Calculated properties

## Mg3TiSe5 (space group P-4m2)
r2SCAN+rVV10 results
theoretical smallest direct gap: 1.13 eV

## NaPbTe (space group P-3m1)
optB86b-vdW results
cell volume per atom: 40.4 Å³ per atom